DFT results

| crystal | system | functional | remark | decadic logarithm of the rate coefficient in s⁻¹ for reaction out of the adsorbed state at 250 °C |
|---|---|---|---|---|
| methylated amorphous SiO2 (a model of SiOCH), with 2.8 Si-CH3 and 1.4 OH per nm² | reaction OctPO3H2 → C8H18O3P* + H* (by O-H scission, opening one of the surface's Si-O bonds; OctPO3H2 = octylphosphonic acid), 2.90 nm² cell, gas at 10 Pa | transition-state theory on HSE06-D3(BJ)//r2SCAN+rVV10 | r2SCAN+rVV10 missed its lab check on sticking probabilities; one patch of a glass that a learned potential made; the slab may have a lower form; with estimated vibrations | -3.4 |